First-principles data

the gas-phase reaction W(C6H6)2 → W(C6H6) + C6H6 by a collision-limit estimate on PBE0-D3(BJ) (remark: not checked against measurements; a ground state's spin is unsure) => log10 of the upper-bound first-order rate constant (s⁻¹) in the high-pressure limit at 200 °C -22.8, log10 of the upper-bound first-order rate constant (s⁻¹) in the high-pressure limit at 300 °C -15.4, log10 of the upper-bound first-order rate constant (s⁻¹) in the high-pressure limit at 400 °C -10.2
gas-phase reaction TeMe(NHMe) → TeMe + NHMe by a collision-limit estimate on ωB97M(2)//PBE0-D3(BJ) (remark: not checked against measurements; spin-orbit coupling is treated only roughly) => log10 of the upper-bound first-order rate constant (s⁻¹) in the high-pressure limit at 200 °C -3.8, log10 of the upper-bound first-order rate constant (s⁻¹) in the high-pressure limit at 300 °C 0.0, log10 of the upper-bound first-order rate constant (s⁻¹) in the high-pressure limit at 400 °C 2.7
gas-phase reaction PbMe2 → PbMe + Me by a collision-limit estimate on CCSD(T)//PBE0-D3(BJ) (remark: not checked against measurements; spin-orbit coupling is treated only roughly) => log10 of the upper-bound first-order rate constant (s⁻¹) in the high-pressure limit at 200 °C -2.7, log10 of the upper-bound first-order rate constant (s⁻¹) in the high-pressure limit at 300 °C 0.8, log10 of the upper-bound first-order rate constant (s⁻¹) in the high-pressure limit at 400 °C 3.2
gas-phase reaction Ba(OiPr)2 → Ba(OiPr) + OiPr by a collision-limit estimate on CCSD(T)//PBE0-D3(BJ) (remark: not checked against measurements) => log10 of the upper-bound first-order rate constant (s⁻¹) in the high-pressure limit at 200 °C -25.0, log10 of the upper-bound first-order rate constant (s⁻¹) in the high-pressure limit at 300 °C -17.4, log10 of the upper-bound first-order rate constant (s⁻¹) in the high-pressure limit at 400 °C -12.0
gas-phase reaction GeCl3(hfac) → GeCl3 + hfac, hfac: hexafluoroacetylacetonato by a collision-limit estimate on ωB97M-V//PBE0-D3(BJ) (remark: not checked against measurements) => log10 of the upper-bound first-order rate constant (s⁻¹) in the high-pressure limit at 200 °C -11.0, log10 of the upper-bound first-order rate constant (s⁻¹) in the high-pressure limit at 300 °C -5.4, log10 of the upper-bound first-order rate constant (s⁻¹) in the high-pressure limit at 400 °C -1.5
the gas-phase reaction Ge2H6 → GeH2(GeH3) + H by a collision-limit estimate on ωB97M(2)//PBE0-D3(BJ) (remark: not checked against measurements) => log10 of the upper-bound first-order rate constant (s⁻¹) in the high-pressure limit at 200 °C -20.7, log10 of the upper-bound first-order rate constant (s⁻¹) in the high-pressure limit at 300 °C -14.0, log10 of the upper-bound first-order rate constant (s⁻¹) in the high-pressure limit at 400 °C -9.3
the gas-phase reaction TaCl(NMe2)4 → Ta(NMe2)4 + Cl by a collision-limit estimate on r2SCAN-D4//PBE0-D3(BJ) (remark: not checked against measurements) => log10 of the upper-bound first-order rate constant (s⁻¹) in the high-pressure limit at 200 °C -30.8, log10 of the upper-bound first-order rate constant (s⁻¹) in the high-pressure limit at 300 °C -22.5, log10 of the upper-bound first-order rate constant (s⁻¹) in the high-pressure limit at 400 °C -16.7
gas-phase reaction SiMe2(NMe2)2 → SiMe2(NMe2) + NMe2 by a collision-limit estimate on ωB97M(2)//PBE0-D3(BJ) (remark: not checked against measurements) => log10 of the upper-bound first-order rate constant (s⁻¹) in the high-pressure limit at 200 °C -24.5, log10 of the upper-bound first-order rate constant (s⁻¹) in the high-pressure limit at 300 °C -16.7, log10 of the upper-bound first-order rate constant (s⁻¹) in the high-pressure limit at 400 °C -11.2
the gas-phase reaction PtCp2 → PtCp + Cp by a collision-limit estimate on ωB97M-V//PBE0-D3(BJ) (remark: not checked against measurements) => log10 of the upper-bound first-order rate constant (s⁻¹) in the high-pressure limit at 200 °C -16.2, log10 of the upper-bound first-order rate constant (s⁻¹) in the high-pressure limit at 300 °C -9.7, log10 of the upper-bound first-order rate constant (s⁻¹) in the high-pressure limit at 400 °C -5.2
gas-phase reaction Si(nPr)F3 → SiF3 + nPr by a collision-limit estimate on ωB97M-V//PBE0-D3(BJ) (remark: not checked against measurements) => log10 of the upper-bound first-order rate constant (s⁻¹) in the high-pressure limit at 200 °C -26.2, log10 of the upper-bound first-order rate constant (s⁻¹) in the high-pressure limit at 300 °C -18.1, log10 of the upper-bound first-order rate constant (s⁻¹) in the high-pressure limit at 400 °C -12.5
gas-phase reaction PtCpMe3 → PtMe3 + Cp by a collision-limit estimate on ωB97M(2)//PBE0-D3(BJ) (remark: not checked against measurements; far from the other functionals) => log10 of the upper-bound first-order rate constant (s⁻¹) in the high-pressure limit at 200 °C -17.0, log10 of the upper-bound first-order rate constant (s⁻¹) in the high-pressure limit at 300 °C -10.4, log10 of the upper-bound first-order rate constant (s⁻¹) in the high-pressure limit at 400 °C -5.8
the gas-phase reaction ScCl2(SH) → ScCl2 + SH by a collision-limit estimate on CCSD(T)//PBE0-D3(BJ) (remark: not checked against measurements) => log10 of the upper-bound first-order rate constant (s⁻¹) in the high-pressure limit at 200 °C -25.2, log10 of the upper-bound first-order rate constant (s⁻¹) in the high-pressure limit at 300 °C -17.8, log10 of the upper-bound first-order rate constant (s⁻¹) in the high-pressure limit at 400 °C -12.6
gas-phase reaction AlMe2 → AlMe + Me by a collision-limit estimate on CCSD(T)//PBE0-D3(BJ) (remark: not checked against measurements) => log10 of the upper-bound first-order rate constant (s⁻¹) in the high-pressure limit at 200 °C -2.9, log10 of the upper-bound first-order rate constant (s⁻¹) in the high-pressure limit at 300 °C 0.5, log10 of the upper-bound first-order rate constant (s⁻¹) in the high-pressure limit at 400 °C 2.9
gas-phase reaction Rh(allyl)(CO)2 → Rh(CO)2 + allyl by a collision-limit estimate on ωB97M(2)//PBE0-D3(BJ) (remark: not checked against measurements) => log10 of the upper-bound first-order rate constant (s⁻¹) in the high-pressure limit at 200 °C -18.9, log10 of the upper-bound first-order rate constant (s⁻¹) in the high-pressure limit at 300 °C -12.1, log10 of the upper-bound first-order rate constant (s⁻¹) in the high-pressure limit at 400 °C -7.3
the gas-phase reaction AlH2(OH) → AlH(OH) + H by a collision-limit estimate on r2SCAN-D4//PBE0-D3(BJ) (remark: not checked against measurements) => log10 of the upper-bound first-order rate constant (s⁻¹) in the high-pressure limit at 200 °C -20.4, log10 of the upper-bound first-order rate constant (s⁻¹) in the high-pressure limit at 300 °C -14.0, log10 of the upper-bound first-order rate constant (s⁻¹) in the high-pressure limit at 400 °C -9.4
gas-phase reaction TiCl2(OH)2 → TiCl(OH)2 + Cl by a collision-limit estimate on r2SCAN-D4//PBE0-D3(BJ) (remark: not checked against measurements) => log10 of the upper-bound first-order rate constant (s⁻¹) in the high-pressure limit at 200 °C -29.6, log10 of the upper-bound first-order rate constant (s⁻¹) in the high-pressure limit at 300 °C -21.5, log10 of the upper-bound first-order rate constant (s⁻¹) in the high-pressure limit at 400 °C -15.8